Compound	Space group	Method	ħω_p (intraband, unscreened) [eV]	Lowest principal unscreened plasma frequency [eV]	First (lowest) plasmon energy [eV]	Plasmonic figure of merit −ε′/ε″ at 633 nm	Solar absorptance αs (opaque) [%]	Daylight transmission at 10 nm thickness [%]
Ta6NbW	Cmmm	r2SCAN meta-GGA	7.44	6.94	22.42	0.17	33	35